Calculations on LaRu2Ge2(100) surface (space group I4/mmm) (6.4 Å film) with TM (remark: doubtful: it includes the strain energy of another functional's geometry) yield a specific surface energy of 2.1 J m⁻². With HSE06, we obtain for MgAlGaS2Se2 (space group P1) an average distance d_avg from Al to the 4 nearest atoms of 2.326 Å. Calculations on the (100) surface of ZrCo4Ge6 (space group I-42m) (9.2 Å film) with r2SCAN+rVV10 yield a specific surface energy of 2.0 J m⁻². With PBEsol, we obtain for CoNi2Cu (space group P4/mmm) a computed Eg of 0.0 eV. With PBEsol, we obtain for Mg8La (space group I4/mmm) an incompressibility of 37 GPa. Calculations on ScTi2N2(010) surface (space group Immm) (10.3 Å film) with PBEsol yield a work function of 3.1 eV. With PBEsol, we obtain for PbSn2Te3(010) surface (space group Immm) (6.3 Å film) a specific surface energy of 0.2 J m⁻². With PBEsol, we obtain for the (110) surface of Nb3MoRu2 (space group P4/mmm) (4.5 Å film) a specific surface energy of 2.5 J m⁻². With MACE-MPA-0 (machine-learned potential), we obtain for Ag3PSe4 (space group Pmn2_1) a cell volume per atom of 26 A^3/atom. With r2SCAN+D3(BJ), we obtain for Ca2CdO3(001) surface (space group Immm) (15.0 Å film) an electron affinity (EA) of 1.6 eV. Calculations on ZrCuGa (space group F-43m) with PBEsol yield a formation energy per atom of -0.4 eV/atom. Calculations on HfNi7As2(100) surface (space group I4/mmm) (5.6 Å film) with LDA yield a density of states within about 0.2 eV of the Fermi energy of 0.718 states/eV per atom. With PBEsol, we obtain for Mn2V2Cr3Ru (space group Pmmm) (remark: doubtful: the cell and its end members may not have kept one structure) a mixing enthalpy with respect to Pmmm V4Cr3Ru and Pmmm Mn4Cr3Ru of -11.94 meV atom⁻¹. Calculations on Cs2RuCl6(110) surface (space group Fm-3m) (10.7 Å film) with HISS yield an electron affinity (EA) of 5.3 eV. With PBEsol, we obtain for a neutral Ba vacancy (next to 13 Ba and 1 Mg) in Ba8Mg (space group I4/mmm) (27-atom cell) a density of states within about 0.4 eV of the Fermi energy of 1.520 states/eV per atom. Calculations on Mg2YSc3Pd6 (space group I4mm) with r2SCAN yield a speed of sound (shear waves, polycrystal) of 2.235 km s⁻¹ and a Debye temperature (elastic) of 286.5 K.